Relaxed structures from a DFT study of Ag on Al's site in AlN (P63mc)

They can include metastable forms, forms that only their symmetry keeps from distorting, and reference structures, such as a clean host or a free molecule. Many lattices were held, and may come from another functional. Learned potentials proposed many of the starting structures, and made any amorphous part.

A supercell with the defect (1 Ag, 79 Al and 80 N atoms, net moment 2 μB), relaxed in HSE06:
160
Lattice="-12.4285 0 0 6.2142 -5.3817 9.9579 -1.5536 13.4542 0" pbc="T T T"
Al -9.318 1.839 0.001
Al -12.461 1.857 0.006
Al -7.754 4.494 0.003
Al -4.666 4.484 0
Al -1.574 4.508 0.002
Al -9.307 7.148 0.004
Al -6.209 7.179 0
Al -3.117 7.17 0.001
Al -10.845 9.799 0.009
Al -1.551 9.815 0.012
Al -4.656 9.87 -0.001
Al -9.287 12.55 0.006
Al -6.209 12.563 0.002
Al -3.137 12.586 0.014
N -7.763 -0.901 1.902
N -4.658 -0.894 1.9
N -1.553 -0.892 1.905
N -9.32 1.802 1.903
N -6.218 1.789 1.897
N -3.11 1.794 1.899
N -0.011 1.809 1.909
N -10.878 4.484 1.9
N -7.763 4.487 1.906
N -4.663 4.484 1.902
N -1.562 4.492 1.903
N -9.315 7.163 1.906
N -6.211 7.177 1.903
N -3.111 7.174 1.903
N -0.001 7.173 1.901
N -10.869 9.848 1.906
N -7.765 9.865 1.9
N -4.657 9.87 1.901
N -1.551 9.859 1.904
N -10.871 -0.898 2.11
Al -10.881 0.941 2.508
Al -7.772 0.896 2.489
Al -4.662 0.899 2.49
Al -1.555 0.904 2.497
Al -9.321 3.596 2.488
Al -6.214 3.582 2.485
Al -3.108 3.588 2.489
Al -0.007 3.602 2.495
Al -10.875 6.276 2.488
Al -7.76 6.278 2.495
Al -4.662 6.277 2.492
Al -1.555 6.281 2.491
Al -9.313 8.958 2.488
Al -6.211 8.971 2.489
Al -3.11 8.966 2.49
Al 0.003 8.964 2.498
Al -10.841 11.632 2.51
Al -1.583 11.641 2.515
Al -7.761 11.66 2.488
Al -4.663 11.664 2.492
N -9.312 -1.801 4.406
N -6.213 -1.788 4.384
N -3.107 -1.788 4.387
N -0.01 -1.8 4.408
N -7.77 0.898 4.389
N -4.661 0.897 4.389
N -1.553 0.899 4.394
N 1.551 0.91 4.406
N -9.323 3.591 4.388
N -6.214 3.581 4.381
N -3.103 3.585 4.386
N -0.002 3.594 4.395
N -7.761 6.281 4.4
N -4.661 6.277 4.395
N -1.552 6.279 4.389
N 1.552 6.279 4.388
N -9.322 8.969 4.383
N -6.213 8.972 4.391
N -3.106 8.97 4.385
N -0.001 8.969 4.395
Al -7.764 -0.894 4.984
Al -4.661 -0.897 4.981
Al -1.558 -0.893 4.988
Al 1.553 -0.896 4.972
Al -9.319 1.799 4.984
Al -6.215 1.79 4.978
Al -3.108 1.792 4.98
Al -0.005 1.801 4.987
Al -7.764 4.477 4.967
Al -4.66 4.474 4.967
Al -1.556 4.486 4.982
Al 1.554 4.487 4.981
Al -9.324 7.178 4.968
Al -6.208 7.181 4.984
Al -3.103 7.177 4.973
Al 0 7.174 4.98
Al -7.774 9.872 4.968
Al -4.656 9.872 4.973
Al -1.556 9.86 4.99
Al 1.555 9.86 4.986
N -6.235 -3.574 6.854
N -3.096 -3.578 6.863
N -0.002 -3.592 6.886
N 3.102 -3.588 6.883
N -7.774 -0.891 6.879
N -4.662 -0.9 6.881
N -1.552 -0.894 6.882
N 1.551 -0.896 6.875
N -6.214 1.786 6.878
N -3.105 1.785 6.878
N -0.001 1.798 6.884
N 3.106 1.795 6.881
N -7.763 4.471 6.862
N -4.659 4.46 6.856
N -1.555 4.483 6.883
N 1.557 4.487 6.882
N -9.327 7.183 6.864
N -6.205 7.183 6.904
N -3.097 7.178 6.867
N 0.002 7.175 6.878
Al -7.778 6.27 7.415
Al -4.635 6.25 7.443
Al -6.222 -1.787 7.473
Al -3.105 -1.789 7.474
Al -0.001 -1.794 7.467
Al 3.104 -1.791 7.465
Al -7.77 0.899 7.469
Al -4.659 0.894 7.469
Al -1.55 0.897 7.472
Al 1.552 0.897 7.466
Al -6.21 3.58 7.461
Al -3.104 3.577 7.472
Al 0.002 3.591 7.472
Al 3.109 3.587 7.468
Al -1.55 6.278 7.468
Al 1.556 6.283 7.465
Al -6.224 9.016 7.454
Al -3.114 8.967 7.467
Al -0.002 8.968 7.47
Al 3.106 8.976 7.464
N -4.692 -4.197 9.298
N -4.456 6.113 9.303
N 4.481 6.163 9.297
N -1.565 -4.489 9.372
N 1.55 -4.483 9.37
N 4.652 -4.47 9.368
N -3.087 -1.753 9.371
N 0.002 -1.798 9.37
N 3.099 -1.787 9.368
N -6.248 -1.738 9.369
N -4.658 0.897 9.37
N -1.536 0.895 9.371
N 1.551 0.893 9.368
N 4.65 0.911 9.369
N -3.077 3.539 9.371
N -6.207 3.573 9.365
N 0.01 3.59 9.371
N 3.099 3.573 9.369
N -1.524 6.274 9.368
N 1.549 6.283 9.367
Ag -6.156 7.224 9.903
Al -0.006 -3.591 9.954
Al 3.097 -3.578 9.956
Al -4.666 -0.896 9.954
Al -6.213 1.782 9.957
Al -1.549 4.477 9.954
